First-principles data

formula & space group & observed & functional & result \\
\hline
CaGeS$_2$ & P2$_1$/m, #11 & - & r²SCAN+rVV10 & volume per atom 21.9 Å³/atom \\
Ti$_2$S$_3$ & P2$_1$/m, #11 & Ti2S3 (phase not stated): density = 3.584 g/cm³ & DFT (r2SCAN) & shear modulus G 48.0 GPa; Young's modulus E 118 GPa; negative ratio of transverse to axial strain 0.23; volumetric mass density 3.56 g cm⁻³; bulk modulus 70.2 GPa; universal anisotropy 0.76 \\
SrPdPt2Si2 & P-3m1 & - & DFT (r2SCAN) & 11 component of the elastic stiffness tensor in Voigt notation 219 GPa; 12 component of the elastic stiffness tensor in Voigt notation 117 GPa; 13 component of the elastic stiffness tensor in Voigt notation 72.8 GPa; 33 component of the elastic stiffness tensor in Voigt notation 130 GPa; 44 component of the elastic stiffness tensor in Voigt notation 44.5 GPa; 14 component of the elastic stiffness tensor in Voigt notation 20.0 GPa \\
GdClF2 & Cmcm & - & r²SCAN shifted to the HSE06 gap & n$_a$(589 nm) 1.72; refractive index along the b axis at 589 nm 1.75; refractive index along the c axis at 589 nm 1.66 \\
Rb$_3$Ce$_3$GeS$_8$ & R$\bar{3}$m, #166 & - & r²SCAN+rVV10 & spin polarization P of the electric current 100 % \\
Ti$_2$PtGe$_2$ & C2/m, #12 & - & DFT (r2SCAN) & shortest Pt–Ge bond length 2.42 Å; shortest Ti–Ge bond length 2.62 Å \\
K$_2$PbThTe$_4$ & P2/m, #10 & - & r²SCAN+rVV10 & splitting of the top two valence bands 0.19 eV \\
Na$_3$NpO$_4$(O$_2$) & P2$_1$/c, #14 & - & r²SCAN shifted to the HSE06 gap & calculated absorption onset energy minus bandgap 0.12 eV; lowest photon energy with direct absorption coefficient α$_{dir}$ ≥ 10 μm⁻¹ 3.51 eV; absorption coefficient at 589 nm from direct transitions 0.00 per μm; ideal solar cell efficiency for a 0.5 μm thick absorber with direct absorption only 7.8 % \\
Sr$_2$MgAu$_4$Ga$_3$ & P$\bar{4}$m2, #115 & - & DFT (r2SCAN) & bare intraband plasma frequency ħω_p 4.80 eV; lowest bare plasma energy over all polarisations 3.99 eV; energy of the lowest plasmon mode 9.66 eV; −ε$_1$/ε$_2$ at 633 nm 0.91; solar absorptance of an opaque sample 31 %; T$_{vis}$ of a 10 nm film 32 % \\
LaNi6Zn6 & Immm & - & DFT (r2SCAN) & 3d-projected electron count per Zn site in the occupied bands 10; occupied Zn 3d band center relative to the Fermi level -7.44 eV \\
Sc$_5$MgIn$_4$ & Pmmm, #47 & - & DFT (r2SCAN) & resistivity–mean free path product along the worst axis 38.0 ×10⁻¹⁶ Ω m² \\
Y2AuZn5 & Cmcm & - & DFT (r2SCAN) & free-carrier plasma frequency 3.76 eV; root mean square (RMS) electron velocity on the Fermi surface 4.57 ×10⁵ m/s; ρ$_{0λ}$ product 17.5 ×10⁻¹⁶ Ω m²; min. plasma freq. 2.53 eV; max. plasma freq. 4.82 eV; resistivity–mean free path product along the best axis 11.2 ×10⁻¹⁶ Ω m² \\